Calculated properties

According to r²SCAN, a (110)-oriented zinc-blende GaSb surface [F-43m] (remark: on (110), N next to Ga, H to Sb) has a r2SCAN E_act for NH3_ads dissociation of 1.45 eV, a r2SCAN activation energy for NH3 dissociation from the gas phase of 0.39 eV, a DFT-r2SCAN energy of side-by-side NH3 dissociation products of 0.13 eV and a transition-state energy ETS for dissociative adsorption of NH3 (r²SCAN) of 0.391 eV. At the r²SCAN level, the (001) surface of La9As5O5 [P4/n] (remark: on (001), N next to La, H to As and La) shows a r2SCAN E_act for NH3_ads dissociation of 0.89 eV, a r2SCAN activation energy for NH3 dissociation from the gas phase of 0.18 eV and a transition-state energy ETS for dissociative adsorption of NH3 (r²SCAN) of 0.182 eV. According to r²SCAN+U, double perovskite CrCa2SbO6 has a rigidity modulus of 99 GPa and an elastic modulus of 251 GPa. According to derived from HSE06, and from the study of self-trapping (r²SCAN, with the carrier's self-interaction removed), with any spin-orbit correction, La2Si3O9 [P63/m] has a computed separation of the self-trapped hole level from the CBM (any SOC correction included in the gap) of 4.04 eV. At the r²SCAN level, PtRh3La6 [P21/m] shows a computed E_gap of 0.00 eV. According to HSEsol, Sn4PbCa7Se16 [C2/m] has a computed E_gap of 0.99 eV. According to HSE, Sr4Zr3TiO12 [P-1] has an atomic volume of 13.3 A^3/atom. According to r²SCAN, a (111)-oriented MoBaSiO6 surface [Fddd] has an E_vac − E_VBM of 6.44 eV. At the r²SCAN+rVV10 level, TiCrTe4 [C2/m] shows an E_exf of 21.23 meV/Å². At the r²SCAN+rVV10 level, Lu2SeS2 [Immm] shows a ΔHf of -2.25 eV atom⁻¹. At the r²SCAN level, InCd2AgSe4 [I-42m] shows a density ρ of 5.57 g/cm³, a signed distance to the hull of all other phases (positive above) of 1 meV per atom and a crystal binding energy relative to isolated atoms of 2.84 eV atom⁻¹. According to r²SCAN+rVV10, Ca(NH2)2 [P21/c] has a ΔHf of -0.71 eV atom⁻¹. In experiments on Ca(NH2)2 (I41/amd), the formation enthalpy is -384 kJ/mol, or -0.569 eV/atom.